## HfTiZr2Se2Te6 (space group P1)
MACE-MPA-0 (machine-learned potential) results
remark: doubtful: it includes the strain energy of another functional's geometry
enthalpy of mixing ΔH_mix from the Cm end members HfZrSeTe3 and TiZrSeTe3: 2.101 meV per atom